Simulation summary

Q: What does PW91 give for AgCoO2 (R-3m)?
A: The calculated band-gap energy is 0.00 eV.

Task: estimate the PBE result for a sheet of TiSSe.
Answer: electron affinity 5.70 eV

Q: What does PBEsol give for ZnRuP2 (R3m) (+2.4% biaxial strain in the (0001) plane, other dimensions held)?
A: The mean nearest-neighbour distance is 2.281 Å, the distance from zinc to the closest atom in its first coordination shell is 2.355 Å and the longest Zn–X distance (X = first-shell neighbor) is 2.458 Å.

Task: estimate the LDA result for Ti6O (P-31m) (remark: doubtful: it includes the strain energy of another functional's geometry).
Answer: formation energy from the elements -0.94 eV/atom

Task: estimate the PBE result for RuCo5 (P-3m1) (-1.2% biaxial strain in the (0001) plane).
Answer: mean density of states in a window of roughly ±0.4 eV centred on EF 1.044 states/eV per atom, spin polarisation near the Fermi level -42.87 %, largest local spin magnetic moment μ_spin 1.660 Bohr magnetons, energy difference ΔE with respect to the unstrained lattice 5.185 meV atom⁻¹ and mean in-plane stress σ∥ (positive = tensile) -5.729 GPa

Q: What does PBEsol give for Pb3Sn2TiO9 (Pm, No. 6) (+0.8% biaxial strain parallel to (001)) (remark: doubtful)?
A: The hole effective mass (harmonic mean over directions) is 0.795 m₀.

Task: estimate the LDA result for TaGeC2 (P63mc, No. 186) (constrained to the TaSiC2 lattice).
Answer: calculated band-gap energy 0.00 eV

Task: estimate the SevenNet-0 (machine-learned potential) result for TiZr2S3Se3 (P3m1, No. 156) (remark: doubtful: it includes the strain energy of another functional's geometry).
Answer: formation energy from the elements -1.32 eV/atom